According to HSE, a slab model of the (010) surface of BeZnS2 (~12 Å slab cut parallel to {10-10} of the hexagonal parent structure, with Se occupying the outermost S sites) has a computed minimum vertical band gap of 3.807 eV.
At the GGA-PBEsol level, MnFe2Ni3 (100) (#129) (10.4 Å thick film) shows a specific surface energy of 2.67 J/m².
According to r²SCAN, La4InGa3O12 (#2) has a cell volume per atom of 12.5 Å3/atom.
According to optB86b-vdW, Sc6PtBi2 (#157) has a density of electronic states g(E) within roughly 0.4 eV on either side of the Fermi level of 1.228 states/eV per atom.
According to MS1, a neutral Zr-on-Hf antisite (next to 3 C and 3 N) in Hf3Zr3CN3 (#8) (30-atom host supercell, chemical potentials taken from the elemental phases) (remark: doubtful: it includes the strain energy of another functional's geometry) has a formation energy of 0.02 eV.
At the GGA-PBEsol level, the (001) surface of CoPt5Ni6 (Immm) (11.2 Å film) shows a specific surface energy of 2.32 J/m².
According to HSE, the (010) surface of In2AlNP2 (Imm2) (7.9 Å film) has a computed minimum vertical band gap of 0.852 eV.
According to SCAN+rVV10, Pt incorporated on the Ag sublattice in Ni3AgCu2Sn2 (#115) (1-in-4 replacement) has a density of electronic states g(E) within roughly 0.4 eV on either side of the Fermi level of 0.491 states/eV per atom.
At the mBEEF level, RuWO5 (100) (#51) (9.6 Å thick film) (remark: doubtful: it includes the strain energy of another functional's geometry) shows a specific surface energy of 0.86 J/m².
At the MS2 level, Pb incorporated on the In sublattice in Nb3In (#223) (1-in-8 replacement) (remark: doubtful: it includes the strain energy of another functional's geometry) shows an energy of substitution of 0.29 eV.
At the GGA-PBEsol level, Cu substituting for V in A15 V3Ge (Pm-3n) (1 in 24) shows a density of electronic states g(E) within roughly 0.4 eV on either side of the Fermi level of 1.058 states/eV per atom.
At the GGA-PBEsol level, NiCu2Sn4 (001) (#12) (5.1 Å thick film) shows a specific surface energy of 0.72 J/m².
According to HSE, CoNi4 (001) (#87) (5.2 Å thick film) (remark: doubtful: it includes the strain energy of another functional's geometry) has a specific surface energy of 1.68 J/m².
According to HSE, a Gd substitutional in bcc wolfram (1-in-32 replacement) has a spin polarisation in the vicinity of the Fermi level of -0.91 %, a total magnetization of the cell of 7.05 μB and a largest local spin magnetic moment μ_spin of 7.091 μB.
According to GGA-PBEsol, Pd9Sn2Pb (P-3m1) has a density of electronic states g(E) within roughly 0.4 eV on either side of the Fermi level of 0.459 states/eV per atom and a ΔH_mix relative to Pd3Sn (Pm-3m) and Pd3Pb (Pm-3m) of 1.893 meV per atom.
At the GGA-PBEsol level, As substituting for O in cubic Y2O3 (Ia-3) (1 in 24) shows a total magnetization of the cell of 1 μB and a largest local spin magnetic moment μ_spin of 0.265 μB.
At the r²SCAN level, the (010) surface of RhZn2Ga (P21/m) (6.2 Å film) shows a density of electronic states g(E) within roughly 0.2 eV on either side of the Fermi level of 0.492 states/eV per atom.
According to rVV10, an atomically thin sheet of LiTlCl4 (#12) (2-layer) has a cleavage energy of 0.24 J/m².
According to HSE, Rb2AuCl (10-10) (#166) (8.1 Å thick film) has a computed VBM–CBM gap of 1.28 eV.
At the HSE level, TiMo2Al (110) (#216) (4.4 Å thick film) shows a vacuum work function of 4.52 eV.
At the HSE level, Pd incorporated on the Ca sublattice in K2NiF4-type calcium orthosilicate (1-in-10 replacement) (remark: doubtful: it includes the strain energy of another functional's geometry) shows an energy of substitution of 7.11 eV.
According to PBEsol+D3(BJ), Cu3AsS4 (#215) (remark: doubtful: the average over energy may be far from the value at the Fermi level itself, and can even change the other way) has a density of electronic states g(E) within roughly 0.4 eV on either side of the Fermi level of 0.384 states/eV per atom.
According to PBEsol+DMFT, vanadium incorporated on the Nb sublattice in NbCo4Al (#216) (1-in-4 replacement) has a maximum PM-phase persistent d-shell moment of 0.280 μB and a largest instantaneous d-electron local moment of 1.956 μB.
At the HSE level, DyCuAl (P-62m) shows a computed VBM–CBM gap of 0.00 eV.
At the r²SCAN level, Cu incorporated on the Ni sublattice in CaNi2O5 (#63) (25% Cu doping) (remark: not the ground state) shows a density of electronic states g(E) within roughly 0.4 eV on either side of the Fermi level of 0.287 states/eV per atom, a spin polarisation in the vicinity of the Fermi level of -6.04 % and a largest local spin magnetic moment μ_spin of 1.236 μB.
At the LDA level, the (110) surface of Mo3Cr4 (I4/mmm) (6.3 Å film) shows a vacuum work function of 4.66 eV.
According to BEEF-vdW, a sheet of 2H-NbTe2 (P63/mmc) (3 layers) has a density of electronic states g(E) within roughly 0.2 eV on either side of the Fermi level of 1.024 states/eV per atom.
At the r2SCAN+D3(BJ) level, Rh5Zn4Si (#123) shows a density of electronic states g(E) within roughly 0.2 eV on either side of the Fermi level of 0.346 states/eV per atom.
At the SCAN level, Fe3NiN (#221) shows a computed VBM–CBM gap of 0.00 eV.
According to r2SCAN+SOC, Hf7TiZn2Ge2C4 (#156) (mid pair) (remark: doubtful: it includes the strain energy of another functional's geometry) has a pair interaction energy E_int (negative values indicate attraction) of 0.014 eV.
At the r²SCAN level, Cd3S2Se (010) (#43) (18.8 Å thick film) shows an electron affinity χ of 4.52 eV.
At the r²SCAN level, La3CrAlS7 (#173) shows a heat of formation of -2.05 eV atom⁻¹.